According to r²SCAN, a near-interface As dangling bond back-bonded to one Al, one Ga and one In in Al2O3/As-terminated In0.5Ga0.5As(001) (1.1 Å into the In0.5Ga0.5As from interface 1, the upper As-terminated (001) face of In0.5Ga0.5As against Al2O3, total charge 0, reaction: As• + H2 → As-H + H) (remark: one path at one site in one model; not checked against measurements) has a ΔE(∞), reactants and products each at infinite separation of 1.83 eV.

At the HSE06 level, a Si dangling bond (backed by three Si, a centre of the Pb family) near the interface of SiO2 on Si0.75Ge0.25(110) strained to Si (0.9 Å into the Si0.75Ge0.25 from interface 1, total charge 0, reaction: Si• + HF → Si-F + H) (remark: one path at one site in one model; not checked against measurements) shows a ΔE(∞), reactants and products each at infinite separation of 0.33 eV.